First-principles data

* PtPdYLa (space group Amm2): r2SCAN meta-GGA formation energy per atom -1.09 eV/atom
* AlNiAtO₆ (space group P4₂nm): r2SCAN+U formation energy per atom -1.32 eV/atom
* Na2BaOTe (space group P4/mmm): r2SCAN+rVV10 formation energy per atom -1.75 eV/atom
* Rb₄AsH (space group C2/c): r2SCAN+rVV10 formation energy per atom -0.32 eV/atom
* Pd₇ScSi₂ (space group I4/mmm): r2SCAN meta-GGA formation energy per atom -0.77 eV/atom
* Sn₂NiTi₆ (space group P6̄2m): r2SCAN meta-GGA formation energy per atom -0.35 eV/atom
* YSc2S2 (space group R-3m): r2SCAN meta-GGA formation energy per atom -1.72 eV/atom
* Ni7Ge4 (space group Imm2): r2SCAN meta-GGA formation energy per atom -0.24 eV/atom
* C₄H₁₆N₁₀O₆Se (space group P1̄): r2SCAN+rVV10 formation energy per atom -0.45 eV/atom
* La2IrSi3 (space group Fmmm): r2SCAN meta-GGA formation energy per atom -0.98 eV/atom
* Ho2Rh3Ge5 (space group Ibam): r2SCAN meta-GGA formation energy per atom -0.83 eV/atom
* Pt₇Ni₅ (space group P1̄): r2SCAN meta-GGA formation energy per atom -0.08 eV/atom
* Ni₄Ca₃B₄N₃ (space group I4/mmm): r2SCAN meta-GGA formation energy per atom -0.88 eV/atom
* PtBaSb (space group P6̄m2): r2SCAN+rVV10 formation energy per atom -1.07 eV/atom
* CuCo₂Sc₅ (space group I4/mcm): r2SCAN meta-GGA formation energy per atom -0.15 eV/atom
* Ga₁₁PdLa (space group C2/m): r2SCAN meta-GGA formation energy per atom -0.21 eV/atom
* EuNi2Si2N (space group I4/mmm): r2SCAN meta-GGA formation energy per atom -0.89 eV/atom
* plutonium tetraiodide (space group P1̄): r2SCAN+rVV10 formation energy per atom -1.06 eV/atom
* HfCu₂TeSe₂ (space group C2/m): r2SCAN meta-GGA formation energy per atom -0.74 eV/atom
* Ir₃RuLa₂Si₄ (space group P4̄m2): r2SCAN meta-GGA formation energy per atom -1.06 eV/atom
* Pd₃Na₂Si (space group R3̄m): r2SCAN meta-GGA formation energy per atom -0.44 eV/atom
* monoclinic scandium oxyfluoride: r2SCAN meta-GGA formation energy per atom -4.08 eV/atom
* AlAuPt₆ (space group P4/mmm): r2SCAN meta-GGA formation energy per atom -0.33 eV/atom
* In₇Ag₁₂Ba₂ (space group P6̄): r2SCAN meta-GGA formation energy per atom -0.19 eV/atom
* Co₃FeP₄ (space group Pm): r2SCAN meta-GGA formation energy per atom -0.50 eV/atom
* Pd₃K₄CsF₁₂ (space group Im3̄): r2SCAN meta-GGA formation energy per atom -2.24 eV/atom
* DyRh3B (space group Pm-3m): r2SCAN meta-GGA formation energy per atom -0.86 eV/atom
* K2HgZnAs2 (space group P-6m2): r2SCAN+rVV10 formation energy per atom -0.49 eV/atom
* BiLa₅As₄ (space group I4/mmm): r2SCAN+rVV10 formation energy per atom -1.69 eV/atom
* Ga₃Ta₂Hf₄C₃ (space group C2/c): r2SCAN meta-GGA formation energy per atom -0.79 eV/atom
* ZnCuMg₆Ba₂ (space group Fm3̄m): r2SCAN meta-GGA formation energy per atom -0.04 eV/atom
* PtPdTi₆ (space group Pm3̄): r2SCAN meta-GGA formation energy per atom -0.52 eV/atom